| Compound | Space group | Method | Electron band mass [m0] |
|---|---|---|---|
| rhombohedral CdZnSi2O6 | #146 | PW91 | 0.32 |